The band of the bend of OH bonded to Si (mixed with the Si-O stretch of OH bonded to Si; motion of the slab's own bonds; 2 modes per cell) at the reacting site before the step O-H* + SiMe2(NMe2)2 → O-SiMe2(NMe2)* + HNMe2 on α-cristobalite SiO2(101) with 4.9 single silanols per nm² (1.6 nm² cell) was studied in PBEsol (remark: not checked against measurements; rough, from few k-points), where its infrared intensity (per cell, summed over both in-plane directions) equals 230 km/mol. Within rev-vdW-DF2, the band of the Ge-B stretch of BH2 bonded to two Ge (the lower in wavenumber of 2 such; one mode per cell) at the reacting site after the step BH3(g) + H* → BH2* + H2(g) (at a surface Ge atom next to Ge) on H-passivated Si(001)-2×1 (2.4 nm² cell) (remark: not checked against measurements; the product may have lower forms) is found to have an infrared intensity (per cell, field normal to the surface) of 0.0 km/mol.